{"formula": "MoSSe", "sg": "P-6m2", "xc": "PBE+D3(BJ)", "cell volume per atom [Å3/atom]": 18.4}